tantalum niobium nitride (Ta2NbN3) (P-62m, hexagonal)
functional: GGA-PBEsol
lattice constant a: 5.189 Å
lattice constant c: 5.790 Å

W6Re intermetallic (C2/m, monoclinic), vanadium replacing W (next to 2 Re and 6 W), dopant: V, 16.7%
functional: r2SCAN meta-GGA
lattice constant a: 17.98 Å
lattice constant b: 4.425 Å
lattice constant c: 2.720 Å
mean distance from the doped site to its 8 nearest neighbours: 2.692 Å
change in volume per atom: -2.363 %

AlTaN2O (Cc), W substituting for Ta, 1 in 6
functional: GGA-PBE
lattice constant a: 9.970 Å
lattice constant b: 6.111 Å
lattice constant c: 5.427 Å
mean distance from the doped site to its 4 nearest neighbours: 1.899 Å
change in volume per atom: -0.231 %

C2GeSi9 (P3m1, trigonal), As replacing Si (site 2 of 9), dopant: As, 2.78%
functional: GGA-PBE
lattice constant a: 3.645 Å
lattice constant c: 18.31 Å
mean distance from the doped site to its 4 nearest neighbours: 2.391 Å
change in volume per atom: 0.169 %

SeTeZn2 (P-4m2, tetragonal)
functional: GGA-PBEsol
lattice constant a: 4.147 Å
lattice constant c: 5.842 Å

zirconium titanium nitride (ZrTi3N4) (Cmmm, orthorhombic), P replacing N (next to 5 Ti and 1 Zr), 1-in-16 replacement
functional: GGA-PBE
lattice constant a: 6.207 Å
lattice constant b: 8.816 Å
lattice constant c: 3.107 Å
mean distance from the doped site to its 6 nearest neighbours: 2.363 Å
change in volume per atom: 3.584 %

D0a MoNi3
functional: GGA-PBE
lattice constant a: 4.237 Å
lattice constant b: 5.030 Å
lattice constant c: 4.464 Å
density: 9.498 g/cm³
mean distance to the nearest neighbour: 2.508 Å
shortest distance between two atoms: 2.501 Å
experiment: a = 5.06 Å (oP8, on the paper's own axes)

tantalum pentoxide, (010)-oriented slab, slab thickness of about 13 Å
functional: GGA-PBE
lattice constant a: 3.876 Å
lattice constant b: 3.894 Å
mean distance to the nearest neighbour: 1.944 Å
height between the outermost atoms: 11.10 Å

lithium magnesium gallium oxide (LiMg6GaO8) (P4/mmm, tetragonal), Au replacing Mg (site 2 of 3), 1-in-12 replacement
functional: GGA-PBE
lattice constant a: 4.323 Å
lattice constant c: 8.463 Å
mean distance from the doped site to its 6 nearest neighbours: 2.278 Å
change in volume per atom: 3.997 %

tantalum vanadium sulfide (TaVS4) (P-6m2, hexagonal), Sb replacing Ta, 1-in-4 replacement
functional: PBE+D3(BJ)
lattice constant a: 3.277 Å
lattice constant c: 11.78 Å
mean distance from the doped site to its 6 nearest neighbours: 2.597 Å
change in volume per atom: 2.651 %

H2NaO2Rb (Pm, monoclinic), Cs replacing Rb, 1-in-6 replacement
functional: GGA-PBE
lattice constant a: 4.357 Å
lattice constant b: 4.148 Å
lattice constant c: 6.216 Å
mean distance from the doped site to its 15 nearest neighbours: 3.274 Å
change in volume per atom: 2.479 %

Ga3InSe3Te (P3m1, trigonal)
functional: PBE+D3(BJ)
lattice constant a: 3.914 Å
lattice constant c: 16.44 Å